Computed values

one-shot HSE06 on r2SCAN+rVV10 orbitals and geometries predicts that an unsupported (110) nanosheet of 10 cation layers taken from cubic rock-salt MgO (Fm-3m) (3 adsorbed H₂O per face in a 2×2 cell (50 Å²)) (remark: not checked against measurements) has an energy relative to the bulk rock salt (Fm-3m) phase and free H2O at 0 K of 42.7 meV per cation.